With r2SCAN+U, we obtain for Na9FeMo6O24 [R-3] an effective density of valence states at 300 K of 7.9e+20 per cm³, a distance to the next valence band of its spin of 0.00 eV and a distance to the valence top of the other spin of 0.23 eV.
With DFT-r2SCAN, we obtain for Li4Ag3SrF12 [Im-3] a Curie temperature of 8.7 K, a mean field temperature of 11 K, a Curie Weiss temperature of 11 K, a magnon bandwidth of 8.4 meV, a spin wave stiffness of 27 meV Å² and an exchange stiffness of 0.15 pJ/m.
With DFT-r2SCAN, we obtain for FeAgZn6 [P4/mmm] a largest spin moment within a sphere of 2.60 μB.
Calculations on V2Rh3Pd3 [Pmmm] with DFT-r2SCAN yield a resistivity times mean free path along worst axis of 11.4 ×10⁻¹⁶ Ω m² and a spin polarisation of current of 25 %.
With DFT-r2SCAN, we obtain for K2Pd(IO3)6 [R-3] an electrons per atom (filled shells, K 3p) of 6.0, a band centre from the valence band top (filled shells, K 3p) of -10.78 eV, an electrons per atom (filled shells, Pd 4d) of 7.9, a band centre from the valence band top (filled shells, Pd 4d) of -3.47 eV, an electrons per atom (filled shells, I 5p) of 2.3 and a band centre from the valence band top (filled shells, I 5p) of -4.97 eV.
With DFT-HSE06, we obtain for In2S3 [Cm] a calculated least direct gap of 2.28 eV and a calculated band gap with spin-orbit coupling of 1.88 eV. When In2S3 (β, I41/amd) is measured, the band gap is 2.0 eV (direct). When In2S3 (β, tetragonal, spinel type, I41/amd) is measured, the smallest direct gap is 2.03 eV.
Calculations on Pt9In2Sn [P4/mmm] with DFT-r2SCAN yield a volume of 16.2 Å³/atom.
With DFT-r2SCAN, we obtain for Cu6FeSnS8 [F-43m] an elastic constant (C11) of 102 GPa, an elastic constant (C12) of 73.0 GPa and an elastic constant (C44) of 33.6 GPa.